With r2SCAN, we obtain for Mo at the Σ5 (210)[001] symmetric tilt grain boundary in fcc Rh (substituting for Rh, 6.19 solute atoms per nm²) a nearest-neighbor Mo-Rh distance (shortest) of 2.34 Å, a Q_Bader of solute Mo of 1.05 e and an expansion normal to the boundary relative to the clean boundary of 0.02 Å.